Computed values

RuCp2 adsorbed on bare TiN(100), coverage 0.86 per nm², intact by r²SCAN+rVV10 => shortest bond from adsorbate C to surface Ti 3.03 Å
cyclo[CH2CH2CH2CH2CH] adsorbed on Si/Ti-terminated Ti5Si3(0001) by rev-vdW-DF2 (remark: the program warned about an electronic state) => shortest bond from adsorbate C to surface Ti 2.40 Å, shortest bond from adsorbate H to surface Ti 1.99 Å, longest C-C bond length within the adsorbate 1.57 Å